In6Se7 [P21/m] was studied in r²SCAN, where its magnetization M equals 0.00 Bohr magnetons per atom.

Within r2SCAN+rVV10, Ba1 Bi1 F1 Mg1 [P4/nmm] is found to have a magnetization M of 0.00 Bohr magnetons per atom.

thallium arsenic selenide (Tl3AsSe3) [Cm] was studied in r2SCAN+rVV10, where its magnetization M equals 0.00 Bohr magnetons per atom.

Within r²SCAN, Ge7 La3 [Cmmm] is found to have a magnetization M of 0.00 Bohr magnetons per atom.

Ga3 Te3 Y10 [P-62m] was studied in r2SCAN+rVV10 (remark: the magnetic order is undecided), where its magnetization M equals 0.00 Bohr magnetons per atom.

Within r²SCAN, In12 La4 Pt1 [Im-3m] is found to have a magnetization M of 0.00 Bohr magnetons per atom.

Sr6YMn(BO3)6 [P-1] was studied in r2SCAN+U (remark: the magnetic order is undecided), where its magnetization M equals 0.12 Bohr magnetons per atom.

Sr2ZrPt7Ge3 [I-4m2] was studied in r²SCAN, where its magnetization M equals 0.00 Bohr magnetons per atom.